First-principles data

Formula & Symmetry & System & Theory & Lowest zone-center optical phonon frequency (negative if imaginary) [cm⁻¹] \\
\hline
MoSSe$_3$V & P3m1 & at the lattice parameters of TaMoSSe$_3$ & rVV10 & 20.41 \\
CSi$_5$ & P3m1 & (0001) in-plane biaxial strain of +1.6%, no out-of-plane cell relaxation & PBEsol & 98.82 \\